Calculated properties

C24H56BiI9N4 (space group P-1), +1.5% uniaxial strain along [010] | r²SCAN | mh* (harmonic average over directions): 2.721 m_e | E(ε) − E(0): 0.072 meV per atom | uniaxial tensile stress (negative in compression): 0.111 GPa
monoclinic yttrium orthoniobate, sheared by +3.38% between the [100] and [010] axes | GGA-PBEsol | mh* (harmonic average over directions): 1.791 m_e | E(ε) − E(0): 2.701 meV per atom | τ_shear: 2.083 GPa
Ga7InSSe7 (space group P3m1, trigonal), +3% biaxial (0001) strain at constant perpendicular cell length | PBEsol+D3(BJ) | mh* (harmonic average over directions): 0.201 m_e
AuInS2 (space group P4_2/m, tetragonal) | GGA-PBEsol (remark: doubtful: it relaxed to a cell whose proportions differ from the given one's by over 8%) | mh* (harmonic average over directions): 0.942 m_e
KNa2P (space group Pmmn, orthorhombic) | SCAN+rVV10 (remark: doubtful) | mh* (harmonic average over directions): 0.465 m_e
CrO (space group P42/mmc) | TASK (remark: doubtful) | mh* (harmonic average over directions): 3.075 m_e
AlO3Sb (space group R3m, rhombohedral) | vdW-DF3-opt2 (remark: doubtful) | mh* (harmonic average over directions): 1.323 m_e
Ag2KPSe4 (space group I222, orthorhombic), fixed KAu2PSe4 cell | MGGAC | mh* (harmonic average over directions): 0.497 m_e
Pt2S8SnTi (space group C2/m, monoclinic), under uniaxial strain of +0.8% in the [001] direction | GFN1-xTB (tight binding) | mh* (harmonic average over directions): 0.684 m_e | E(ε) − E(0): 0.165 meV per atom | uniaxial tensile stress (negative in compression): 0.358 GPa
Br5Ga2IK2 (space group P1, triclinic) | MN15-L | mh* (harmonic average over directions): 0.869 m_e
C12H16CdN2O8 (space group C2/m, monoclinic) | rVV10 (remark: doubtful) | mh* (harmonic average over directions): 7.297 m_e
wolframite-type magnesium molybdate (space group P2/c, monoclinic) | GGA-PBEsol (remark: doubtful) | mh* (harmonic average over directions): 2.958 m_e